Simulation summary

Crystal; System; Method; Remark; Result
dissociation step AlH3(N(CH3)3)(ad) → AlH3(ad) + N(CH3)3(ad) on the Mo(110) slab; -; rev-vdW-DF2; this method puts whole depositions too far uphill; reaction energy relative to isolated adsorbed species, without coadsorbate interactions 0.57 eV
bare Ru(0001) surface; "reaction Ru(PhEt)(Et-chd) → Ru(PhEt)* + Et-chd* (Ru(PhEt)(Et-chd) = (1-ethyl-1,4-cyclohexadiene)(ethylbenzene)ruthenium) at a full inhibitor layer of bis(dimethylamino)dimethylsilane (bound by SiMe2(NMe2)2 → SiC6H17N2* + ½ H2; 1.9 per nm²), less one molecule per cell,, 1.57 nm² periodic slab model"; optB88-vdW//r²SCAN+rVV10; "not checked against measurements; its electronic state is in doubt"; reaction energy from the separated reactants to the adsorbed products -1.69 eV
the reaction SiH2F* → SiHF* + H* on Rh(211); -; RPBE//rev-vdW-DF2; "not checked against measurements; a bond is so stretched that an adsorbate may be little more than its pieces"; reaction energy relative to isolated adsorbed species, without coadsorbate interactions -0.55 eV
amorphous SiO2 with 4.1 OH/nm²; "reaction [C5H9O2]* + Hf(NMe2)4 → NMe2* + [C5H9O2]Hf(NMe2)3 (Hf(NMe2)4 = tetrakis(dimethylamido)hafnium) at a full inhibitor layer of pivalic acid (bound by tBuCOOH + OH* → C5H9O2* + H2O; 2.8 per nm²), less one molecule per cell,, 1.45 nm² periodic slab model"; HSE06-D3(BJ)//r²SCAN+rVV10; "not checked against measurements; one patch of a glass that a learned potential made; the slab has a lower form"; reaction energy from the separated reactants to the adsorbed products -1.44 eV